HgCdTe<sub>2</sub> (001) (P-4m2) [zincblende (100)] with a MgGeP<sub>2</sub> (110) (I-42d) overlayer; r2SCAN+rVV10 with HSE06 band edges; band offset VBM(MgGeP<sub>2</sub>) − VBM(HgCdTe<sub>2</sub>): -0.52 eV; band offset CBM(MgGeP<sub>2</sub>) − CBM(HgCdTe<sub>2</sub>): 1.14 eV
2L-MnTe<sub>2</sub>; r2SCAN+rVV10; layer-breathing force constant per unit area (K<sub>z</sub>): 70.0 GPa/nm; shear stiffness K<sub>s</sub>: 22.6 GPa/nm; z<sub>min</sub>(upper-layer nuclei) − z<sub>max</sub>(lower-layer nuclei): 3.036 angstrom
LiGa (110) (Fd-3m) on a Nb<sub>3</sub>B<sub>2</sub> (100) (P4/mbm) substrate; r2SCAN+rVV10; ideal work of separation (W<sub>sep</sub>): 2.73 J m-2; shortest interatomic distance across the interface: 2.30 angstrom; ΔΦ (LiGa relative to Nb<sub>3</sub>B<sub>2</sub>): 0.11 eV
Nb<sub>3</sub>Mg on top of Al<sub>2</sub>O<sub>3</sub>; r²SCAN (remark: a learned potential made the glass; this method failed a lab check: effective work function on HfO₂); effective metal work function: 3.617 eV
P<sub>2</sub>O<sub>5</sub> (100) (Pnma) on a Ca<sub>4</sub>Sb<sub>2</sub>O (001) (I4/mmm) substrate; r2SCAN+rVV10; ideal work of separation (W<sub>sep</sub>): 0.33 J m-2; shortest interatomic distance across the interface: 2.39 angstrom; interfacial dipole energy: -0.35 eV
interface of KNbO<sub>3</sub> with LaScO<sub>3</sub> (substrate: LaAl<sub>0.5</sub>Y<sub>0.5</sub>O<sub>3</sub>(001)); a dielectric-dependent hybrid + SOC (remark: this method failed a lab check: barrier for electrons); band offset CBM(LaScO<sub>3</sub>) − CBM(KNbO<sub>3</sub>): 3.155 eV
La<sub>2</sub>Zr<sub>2</sub>O<sub>7</sub> (110) (Fd-3m) on a GaP (110) (F-43m) substrate; r2SCAN+rVV10; ideal work of separation (W<sub>sep</sub>): 0.89 J m-2; shortest interatomic distance across the interface: 1.92 angstrom; interfacial dipole energy: -1.74 eV
Bi (0001) on top of Si<sub>2</sub>N<sub>2</sub>O (110); r2SCAN+rVV10; interface distance d<sub>int</sub>: 2.08 angstrom